compound & space group & method & mean electron effective mass [electron masses] \\
\hline
Na$_{2}$PbI$_{4}$ & Cmmm & r2SCAN+rVV10 & 0.50 \\
AlBr$_{3}$·6H$_{2}$O & R$\bar{3}$c & r2SCAN+rVV10 & 0.40 \\